ReAlSi (P4/nmm) / evGW0@r2SCAN / calculated VBM–CBM gap 0.47 eV